Simulation summary

r²SCAN+rVV10 predicts that InGa$_{2}$AsP$_{2}$ [Cc] has a formation energy referenced to the Cc phases of Ga$_{3}$AsP$_{2}$ and In$_{3}$AsP$_{2}$ of 16.33 meV/atom.
DFT (PBE) predicts that the (11$\bar{2}$0) face of PbSnSb$_{2}$ [P$\bar{6}$m2] (film thickness 7.7 Å) (remark: doubtful) has a density of electronic states g(E) within roughly 0.2 eV on either side of the Fermi level of 0.597 states/eV per atom.
r2SCAN meta-GGA gives substitutional antimony on the selenium site (SbSe) (site 1 of 2) in Ga$_{4}$TeSe$_{2}$S [P3m1] (site fraction 1/8) a calculated gap between the highest occupied and lowest unoccupied levels of 0.000 eV.
DFT (PBEsol) predicts that the (0 1 0) face of hafnium zirconate [Pc] (film thickness 5.0 Å) has an E$_{vac}$ − E$_{VBM}$ of 7.3 eV.
DFT (PBE) gives the (1 0 0) face of InGaTe$_{5}$ [I$\bar{4}$] (film thickness 11.9 Å) a calculated E$_{g}$^dir of 0.976 eV.
SevenNet-l3i5 (machine-learned potential) predicts that MnCoCuAl [P4mm] (remark: not the ground state) has a modulus of rigidity (Hill average) of 55.93 GPa, a modulus of elasticity (Hill average) of 147.2 GPa, an elastic stiffness constant C$_{11}$ of 196.1 GPa, an elastic stiffness constant C$_{12}$ of 161.2 GPa, an elastic stiffness constant C$_{13}$ of 100.8 GPa and an elastic stiffness constant C$_{33}$ of 140.3 GPa.
DFT-LDA gives Pb$_{2}$MoWO$_{8}$ [I$\bar{4}$] a calculated electronic band gap of 2.6 eV.
non-SCC DFTB+LJ (tight binding) predicts that the (0001) surface of lonsdaleite (C) [P63/mmc] (18.7 Å film, hydrogen-capped) has a calculated electronic band gap of 7.6 eV. Experimentally, bulk C (diamond) has a band gap of 5.47 eV (near room temperature).